Simulation summary

compound  space group  functional  remark  magnetic moment [μ_B/atom]
lead tin telluride (PbSnTe2)  P4/mmm, No. 123  r2SCANh  -  0.00
β-TeO2  Pbca, No. 61  HSE06+D3  -  0.00
SrAgTeF  P4/nmm, No. 129  r2SCAN  -  0.00
Mn24Si8O32ClF15  P1, No. 1  r2SCAN+U  -  0.00
intermetallic Tc4Al3  I4/mmm, No. 139  r2SCAN  -  0.00
K2MgGeTe4  I-42m, No. 121  vdW-DF-cx  -  0.00
bismuth magnesium tin oxide (Bi2MgSnO6)  P21/c, No. 14  r2SCAN  -  0.00
CaLa2Te4  I-42d  r2SCAN  -  0.00
iron aluminum boride (FeAlB)  Pmma, No. 51  r2SCAN  -  0.22
intermetallic LiAgZn6  Pmm2, No. 25  r2SCAN  -  0.00
Ba3Au4Sb4  C2/m  r2SCAN+rVV10  -  0.00
intermetallic In2Bi  P63/mmc, No. 194  PBEsol  -  0.00
lithium cadmium vanadium oxide (LiCdVO4)  Cmcm, No. 63  r2SCAN+U  -  0.00
Ag23Au(PO4)8  I-4, No. 82  r2SCANh  -  0.00
Dy3Lu2Se7  C2/m  r2SCAN  4f moments left out  0.00
intermetallic Co47PdGa16  Fmm2, No. 42  r2SCAN  -  1.20
V2PdC  P63/mmc  r2SCAN  -  0.00
zirconium carbide (Zr8C5)  R-3m, No. 166  r2SCAN  -  0.00
titanium tantalum carbide (TiTa2C3)  Immm, No. 71  PBEsol  -  0.00
intermetallic RbAgSn3  I4mm, No. 107  r2SCAN+rVV10  -  0.00
Sr4Sb2O  I4mm, No. 107  r2SCAN+rVV10  -  0.00
intermetallic Mn4Co5Ga  R-3m, No. 166  r2SCAN  the magnetic order is undecided  0.00
hafnium tin selenide (HfSnSe)  P4/nmm, No. 129  r2SCAN  -  0.00
Ba16FeSc7Mo8O48  Fmmm, No. 69  r2SCAN+U  -  0.00